First-principles data

[mBEEF] SrCaMgAsP in Cmc2_1, No. 36: energy of mixing from SrCaMgP2 and SrCaMgAs2 in the Cmc21 structure = 4.342 meV/atom